Simulation summary

Calculations on orthorhombic Ti2S (Pnnm, #58) (at T = 600 K) with r2SCAN meta-GGA (remark: metallic, and in good metals electrons carry most of the heat; by PBEsol, their part is 8.7 W/(m K) at 300 K; the lattice part leaves out scattering by electrons, so may be too high) yield a lattice component of thermal conductivity (κl) of 5.5 W m⁻¹ K⁻¹, a lattice thermal conductivity without isotope scattering of 5.6 W m⁻¹ K⁻¹, a κph with boundary scattering for 100 nm grains of 4.5 W m⁻¹ K⁻¹, a lattice thermal diffusivity (D_lat) of 2.0 mm²/s, a CV/V of 2.74 MJ/(m³ K) and a heat-capacity-weighted anharmonic linewidth (% of frequency) of 0.98.
Calculations on tetragonal Nb4Co5Bi5 (I-4, #82) with r2SCAN meta-GGA yield an average frequency weighted by the Nb partial VDOS of 183 cm⁻¹, an average frequency weighted by the Co partial VDOS of 224 cm⁻¹ and an average frequency weighted by the Bi partial VDOS of 113 cm⁻¹.
With r2SCAN + spin-orbit coupling, we obtain for conduction electrons in hexagonal CaPdTe (P6_3/mmc, #194) (remark: The undoped crystal's own electrons and holes change the coefficient by 10 μV/K or more up to 10¹⁸ per cm³ at 300 K, up to 10¹⁹ at 600 K and up to 10²⁰ at 900 K, and the second set's often at heavier doping and lower temperature too. Those values, of which some even have their sign reversed, hang on the gap, and on giving electrons and holes the same relaxation time. r2SCAN usually makes a gap too narrow. HSE06 gives these bands a gap of 0.14 eV) a (S²σ/τ)_max at T = 300 K of 36 ×10¹⁰ W/(m K² s), a (S²σ/τ)_max at T = 600 K of 94 ×10¹⁰ W/(m K² s) and a (S²σ/τ)_max at T = 900 K of 140 ×10¹⁰ W/(m K² s).
With r2SCAN meta-GGA, we obtain for triclinic BaAuF6 (P-1, #2) (at T = 300 K) a κL ∥ a (within one 100 nm grain) of 1.8 W m⁻¹ K⁻¹, a single-grain lattice thermal conductivity κl (b axis, 100 nm grain) of 1.7 W m⁻¹ K⁻¹ and a κL along c in a single 100 nm grain of 1.6 W m⁻¹ K⁻¹.
Calculations on the O 1s level in orthorhombic CrAsO4 (chromic arsenate) (Pnma, #62) with r2SCAN+U yield a binding energy EB (E_VBM = 0) of 529.60 eV.
Calculations on thoreaulite (SnTa2O6) with r2SCAN meta-GGA yield a specific heat cv at 298 K of 0.301 kJ/(kg K).
With r2SCAN+U+rVV10, we obtain for hexagonal MoBr3 (molybdenum(III) bromide) (P6_3/mcm, #193) a maximum phonon frequency of 265 cm⁻¹, a highest longitudinal-optic mode frequency at the Brillouin zone centre of 261 cm⁻¹, an average phonon frequency ⟨ω⟩ of 134 cm⁻¹, a Debye temperature from the mean phonon frequency of 258 K, a largest phonon band gap of 13 cm⁻¹ and a vibrational zero-point energy of 25.0 meV atom⁻¹.
Calculations on monoclinic ordered Ba1.5Sr0.5MgSi2O7 (Cm, #8) with r2SCAN meta-GGA yield a static relative permittivity of 7.8.
With r2SCAN meta-GGA, we obtain for gamma-MoNi3 (at T = 300 K) an ω at 50% κph accumulation of 138 cm⁻¹ and an ω at 90% κph accumulation of 218 cm⁻¹.
Calculations on monoclinic Ca3CoIrO6 (C2/c, #15) with r2SCAN+U yield a maximum phonon frequency of 681 cm⁻¹, an average phonon frequency ⟨ω⟩ of 306 cm⁻¹, a Debye temperature from the mean phonon frequency of 588 K, a largest phonon band gap of 48 cm⁻¹, a vibrational zero-point energy of 57.0 meV atom⁻¹ and a specific heat cv at 298 K of 0.479 kJ/(kg K).
With r2SCAN meta-GGA, we obtain for Ca3AsN (Pm-3m) an electron Fröhlich coupling constant of 1.13, a binding energy of the electron polaron of 42 meV, an electron polaron effective mass of 0.43 mₑ, a Fröhlich polaron coupling constant for holes of 1.09, a polaron binding energy Ep (holes) of 40 meV and a m_pol (holes) of 0.46 mₑ.
With r2SCAN meta-GGA, we obtain for orthorhombic ordered Ba0.5Sr0.5Ga2O4 (Imm2, #44) (remark: without LO-TO splitting) a highest phonon wavenumber at q = 0 (without LO–TO splitting) of 792 cm⁻¹.